Computed values

PET-OMAD-S (machine-learned potential) predicts that a neutral missing carbon atom (V_C) (site 7 of 7) in tantalum niobium titanium carbide (Ta4Nb2TiC7) (space group No. 8) (42-atom cell, from the pure elements) has a formation energy of 0.39 eV.
LDA predicts that a (001)-oriented film of LuSn2 intermetallic (about 8 Å thick, with Y for the outermost Lu) (remark: doubtful) has a density of states within about 0.2 eV of the Fermi level of 0.510 states/eV per atom.
LDA gives AlC2Fe2MgNi4 (space group No. 139) a calculated band gap of 0.00 eV.
PET-OMat-S (machine-learned potential) predicts that LiTi3Co8Si4 (space group Pm-3m) has a transverse speed of sound in a polycrystal of 3.904 km/s and an elastic Debye temperature of 573.6 K.